| Crystal | Space group | Case | Functional | Result |
|---|---|---|---|---|
| HfZrN2 | P-1 | - | PET-MAD-S 1.6 (machine-learned potential) | energy relative to the P-6m2 order 2.569 meV/atom |
| cubic CoNiCuIn | F4̄3m | - | revPBE | mean Fermi velocity 2.446 10⁵ m/s |
| tetragonal In₂NP | P4̄m2 | - | DFT (PBEsol) | shear modulus (Hill average) 35.76 GPa; Young's modulus (Hill average) 94.90 GPa; elastic constant C11 153.2 GPa; elastic constant C12 49.30 GPa; elastic constant C13 74.77 GPa; elastic constant C33 118.4 GPa |
| wurtzite boron nitride | - | uniaxial strain ∥ [112̄0]: -2% | DFT (PBEsol) | mean transverse strain 0.194 % |